First-principles data

Compound & Symmetry & Case & Theory & Remark & Result \\
\hline
β-Si3N4(0001) (6.0 NH2/nm², 6.0 NH/nm²) & - & Mo atom (in Cl3H3MoN2; bonded to N and 3 Cl, and to N of the surface) of the adsorbed product of the step N-MoCl4* + N2H4 → N-MoCl3(NHNH2)* + HCl (earlier: MoCl5 binds at N-H and loses Cl as HCl), surface coverage 0.67 nm⁻² & r²SCAN ΔSCF on r²SCAN+rVV10 geometries & not checked against measurements; the product may have lower forms; about the mean of a spin-split line; functionals disagree widely; less sure for a transition metal in a compound & core-level Mo 3d5/2 binding-energy shift (relative to Mo bonded to 6 C in gaseous hexacarbonylmolybdenum) -0.86 eV; initial-state part of the Mo 3d5/2 shift (relative to Mo bonded to 6 C in gaseous hexacarbonylmolybdenum) 0.15 eV; final-state (screening) part of the Mo 3d5/2 shift (relative to Mo bonded to 6 C in gaseous hexacarbonylmolybdenum) -1.01 eV \\
the gas-phase dissociation RhCp(C2H4) → RhCp + C2H4 & - & - & PBE0-D3(BJ)//ωB97X-D3(BJ) & not checked against measurements & D_0 1.85 eV \\
IGZO & P2/m, #10 & complex of substitutional silicon on the gallium site and an oxygen interstitial (Si_Ga–O_i), cation-ordered phase, lowest-total-energy configuration at each defect charge & HSE06 & the pair may not be bound; the supercell may bias an open shell's anisotropy; not checked against measurements & strain derivative of the defect formation energy, dE_f/dε, for biaxial tension in the (001) plane, q = +2, EF at the VBM 176 meV/%; rate of change of formation energy with axial tensile strain, stress applied along [100] only, charge +2, electron chemical potential at the valence band maximum 16 meV/% \\
AlN (wurtzite), Sc content 41.7% of cation sites & - & (0001) film, in-plane biaxial strain -3%, a single quasi-random Al28Sc20N48 configuration & PBEsol & the same calculation in r2SCAN+rVV10 missed its lab check & electronic dielectric constant in the basal plane 5.57; out-of-plane optical dielectric constant (parallel to c) 5.82 \\
gas-phase ion-pair dissociation e⁻ + WO2F2 → WO2F⁺ + F⁻ + e⁻ & - & - & B2GP-PLYP-D3(BJ)//ωB97X-D3(BJ) & not checked against measurements & thermochemical threshold at 0 K 12.33 eV \\
dissociative electron ionisation of an isolated ScH2 molecule giving neutral ScH, H⁺ and 2 outgoing electrons & - & - & CCSD(T)//ωB97X-D3(BJ) & not checked against measurements; a ground state's spin is unsure & thermochemical threshold at 0 K 16.28 eV \\
Hf0.75Zr0.25O2 (polar orthorhombic Pca2₁) doped with La on 12.5% of the cation sublattice and charge-balanced by vacancies on 3.12% of O sites & - & mechanically free, single Hf21Zr7La4O62 SQS, monodomain, long axis as 1, polarization as 3, sign of P taken from the fluorite reference & HSE06 & not checked against measurements; the polar phase is strongly distorted & C11 295 GPa; C22 361 GPa; C33 374 GPa; C23 129 GPa; C13 104 GPa; C12 117 GPa \\
interstitial H in amorphous In-Ga-Zn oxide (In:Ga:Zn = 1:3:2) & - & 168-atom sample no. 8, Fermi level at the conduction band minimum, against ½H2 & HSE06 & a learned potential made the glass; not checked against measurements & formation energy at the most stable site in charge state +1 -0.69 eV; defect formation energy at the lowest-energy site (q = -1, only the hydride counted for q = -1) 0.40 eV \\
Si0.5Ge0.5(100)-2×1 capped with one H per dimer atom & - & etch step H2O2(g) → H2O (near the surface, with no covalent bond to it) + O (on its neighbour Si and a further Si), with the surface's Si-Si parted (the first reaction of H2O2 near the Ge-Si back bond of (*Si)2(*SiH)GeH), at a site where one Si atom starts bonded to Si at 2.35, Ge at 2.38, Ge at 2.40, Ge at 2.41 Å, 1.22 nm² cell & HSE06-D3(BJ)//r²SCAN+rVV10 with a ωB97M-V cluster correction & r2SCAN+rVV10 missed its lab check on barriers; another bond may react more easily; one random arrangement of the alloy & activation energy Ea, referenced to the adsorbed state 1.19 eV; ETS relative to the separated reactants 0.93 eV; reverse reaction barrier 6.13 eV; overall activation barrier (maximum energy increase from any state to a subsequent one) 1.19 eV \\
clean W(110) surface & - & Mo(CO)6 adsorbed on a full inhibitor layer of CF3COOH (bound by CF3COOH → C2OF3* + O* + ½ H2; 3.4 per nm²), less one molecule per cell,, 1.48 nm² supercell & r²SCAN+rVV10 & the adsorbed precursor has a lower state, perhaps behind a barrier & shortest distance from the molecule's C to the surface's W 2.10 Å; Δz of the precursor's Mo from the undisturbed layer's top heavy atom, positive above it -1.0 Å; sum of the Bader net atomic charges over the adsorbed molecule -1.79 e \\
RuO3(OH)* dissociation to RuO4* + H* at the (10-15) surface of ruthenium & - & - & optB88-vdW//rev-vdW-DF2 & the same calculation in rev-vdW-DF2 missed its lab check & activation energy (Ea) relative to the adsorbed reactant state 1.07 eV \\
gas-phase dissociative ionization e⁻ + Ti(C5Me5)(OMe)2 → Ti(OMe)2⁺ + C5Me5 + 2 e⁻ & - & - & PBE0-D3(BJ)//ωB97X-D3(BJ) & not checked against measurements & thermochemical threshold at 0 K 10.19 eV \\